BaPdZn₂ (space group R3̄m, No. 166), +3.6% biaxial strain parallel to (0001); PET-OMAD-S (machine-learned potential); atomic volume: 24.5 Å^3/atom